First-principles data

Compound  Symmetry  Case  Theory  Remark  Result
ScF3(100) at its sixfold site  -  reaction Sc* + 3 F* + HCl(g) → Sc vacancy + ScF2Cl(g) + HF(g) at a top Sc atom (originally bonded to 6 F), 1.62 nm² cell  rev-vdW-DF2//r2SCAN+rVV10  r2SCAN+rVV10 missed its lab check on which materials etch; includes a rearrangement of the surface; the vacancy's form may be peculiar to r2SCAN+rVV10  energy change of the overall reaction per etched atom 4.50 eV
Co-Al compound CoAl  Pm-3m, no. 221  free-standing [100] nanowire (d = 0.96 nm), periodic Al9Co9 cell of 18 atoms, current parallel to the wire, at 300 K  r2SCAN on rescaled PBEsol geometries  not checked against measurements  conductance in the ballistic limit 6.77 G₀; ballistic electrical conductance divided by cross-section area 0.732 ×10¹⁵ S/m²; area-normalized ballistic conductance relative to bulk 1.76; bulk-normalized conductivity (CRTA, same τ as bulk) 1.48; G↑/(G↑ + G↓) in the ballistic limit (↑ = majority spin) 49 %
gaseous AlH2(OSiH3)  -  name: dihydrido(siloxo)aluminium  binary-encounter-Bethe (BEB) theory on Hartree-Fock orbitals with an ωB97M-V threshold  not checked against measurements  total cross section for ionization by electron impact at 100 eV 8.52 Å²; total cross section for ionization by electron impact at 200 eV 6.57 Å²; total cross section for ionization by electron impact at 500 eV 3.77 Å²; total cross section for ionization by electron impact at 1000 eV 2.26 Å²
a Si dangling bond (backed by three O) near the interface of SiO2 on Si(001) (model 2)  -  2.6 Å into the amorphous SiO2 from interface 1, total charge 0, reaction: Si• + NH3 → Si-NH2 + H  r2SCAN + transition-state theory with a kT/h prefactor  one path at one site in one model; the released atom ends up bonded, not free; an end point may not be fully relaxed; a higher saddle may be missing; more than one step, with one saddle converged; not checked against measurements  log10 of the forward rate constant (s⁻¹) from the ZPE-corrected barrier at 125 °C 5.9; log10 of the forward rate constant (s⁻¹) from the ZPE-corrected barrier at 400 °C 9.0
Cu80C20 with an amorphous structure  -  generated by melt quenching  PBEsol  some light atoms bonded to each other; not fully relaxed; a learned potential made the glass  ρ 7.97 g/cm³
In-Ga-Zn oxide (amorphous, 1:1:2 metal atomic ratio)  -  Zn atom (bonded to 4 O; 3.77 Å from the defect) at an O vacancy (charge +2; the missing O was bonded to 2 Ga and 1 Zn; nearest metals Ga at 2.1 Å, Zn at 2.4 Å, Zn at 3.1 Å, Ga at 3.2 Å and Zn at 3.5 Å)  r²SCAN  not checked against measurements; a learned potential made the glass; without the cell's charged background, about 0.2 eV higher per unit of positive charge; with the core hole its sign may differ  Zn 1s binding energy shift without final-state effects, relative to the Zn average in the defect-free film -0.64 eV; change in the atom's initial-state Zn 1s binding energy on introducing the defect -0.04 eV
gas-phase ligand-exchange reaction SnCl2 + BH3 → SnHCl + BH2Cl  -  -  collision-limit rate theory on ωB97M-V//ωB97X-D3(BJ)  not checked against measurements; no saddle was found, and the real rate may be far lower  common logarithm of an upper bound on the second-order rate coefficient in cm³ molecule⁻¹ s⁻¹ at 100 °C in the infinite-pressure limit -15.3; common logarithm of an upper bound on the second-order rate coefficient in cm³ molecule⁻¹ s⁻¹ at 200 °C in the infinite-pressure limit -13.9; common logarithm of an upper bound on the second-order rate coefficient in cm³ molecule⁻¹ s⁻¹ at 300 °C in the infinite-pressure limit -12.9; common logarithm of an upper bound on the second-order rate coefficient in cm³ molecule⁻¹ s⁻¹ at 400 °C in the infinite-pressure limit -12.2
added Ge atom in a-Ta36Si14N50  -  largest-void insertion with ionic relaxation, mean of the per-site values  RPBE on r2SCAN geometries  not checked against measurements; a learned potential made the glass; the glass settled further at some sites  formation energy in the Ge-rich limit (bulk Ge reference) 1.34 eV
hydrogen-transfer step CH3OH* + Me-amd* → CH3O* + HMe-amd* over Ni(111)  -  HMe-amd: N,N'-dimethylacetamidine, Me-amd: N,N'-dimethylacetamidinate  harmonic transition-state theory on r2SCAN+rVV10//rev-vdW-DF2  the same calculation in rev-vdW-DF2 missed its lab check on barriers  log10 of the forward rate coefficient in s⁻¹ per surface site at 200 °C, for unit coverages of the reactants 8.6; log10 of the forward rate coefficient in s⁻¹ per surface site at 300 °C, for unit coverages of the reactants 8.9; log10 of the forward rate coefficient in s⁻¹ per surface site at 400 °C, for unit coverages of the reactants 9.2; base-10 logarithm of the per-site reverse rate constant in s⁻¹ at 300 °C and unit coverages 8.2
3C-Ag  -  Cr_Ag  PBEsol  -  local moment of the impurity atom 3.7 μB; difference in total spin moment between the defective and perfect supercells, M(defect) − M(perfect) 4.2 μB
hafnium zirconium oxide HfZrO4  P-1, no. 2  B_Hf, ordered alloy, chemical potentials referenced to the elemental phases  HSE06  a hybrid suits this metal reservoir poorly; not checked against measurements  formation energy with the Fermi level at midgap 5.48 eV; favored charge state for the Fermi level at the gap center -1 e; defect formation energy of the +3 charge state for EF at the valence band edge 4.28 eV; defect formation energy of the -1 charge state for EF at the valence band edge 8.20 eV
CH3CH2CH2(ads) → CH3CH2CH(ads) + H(ads) on Al-terminated θ-phase CuAl2(001)  -  -  r2SCAN+rVV10//rev-vdW-DF2  the same calculation in rev-vdW-DF2 missed its lab check  barrier height from the adsorbed reactant to the transition state 1.40 eV
an isolated pair of neutral He and O atoms  -  lowest electronic state found, head-on collision, by centre-of-mass energy  scalar-relativistic CCSD(T)  not checked against measurements  turning-point distance for a collision energy of 1 eV 1.527 Å; turning-point distance for a collision energy of 3 eV 0.994 Å; turning-point distance for a collision energy of 10 eV 0.683 Å; turning-point distance for a collision energy of 30 eV 0.526 Å; turning-point distance for a collision energy of 100 eV 0.3706 Å; turning-point distance for a collision energy of 300 eV 0.2404 Å
CuAu-ordered GaAlAs2  P-4m2  In on Ga's site, an ordered alloy  r²SCAN  -  indium Bader net charge at a total defect charge of 0 0.84 e
clean Mo(110)  -  ordered monolayer of the thiol C12H23F3S (R-SH → RS* + ½ H2, R = 12,12,12-trifluorododecyl), surface density 4.77 molecules per nm², 1 in each cell  rev-vdW-DF2  this kind of calculation missed its lab check; such changes were mostly too negative  overlayer-induced change in work function ΔW -0.81 eV
4H-SiC  -  (As_Si–V_Si) defect complex, 4H polytype, charge -2, spin 1/2, on the quasi-cubic site of Si and the quasi-cubic site of Si, about C1 symmetry, nucleus: Si with 4 C at 1.83 to 1.90 Å, 1.83 Å from the atom with the most spin  r2SCAN on HSE06 geometries  the isotropic part lacks core polarization  A_iso(²⁹Si) 32.7 MHz; anisotropic HF interaction constant b for ²⁹Si (defined by A∥ = a + 2b) 0.74 MHz